At the r²SCAN+D3(BJ) level, an arsenic dopant on a bismuth site (AsBi) in Sr3Bi2Se6 (strontium bismuth selenide) (space group R-3m) (1 out of 6) shows a substitution energy of 1.12 eV. At the SevenNet-l3i5 (machine-learned potential) level, a scandium dopant on a zirconium site (ScZr) in Zr-Ga-Al compound ZrGaAl2 (space group P4/mmm) (1 out of 8) shows a substitution energy of -0.16 eV.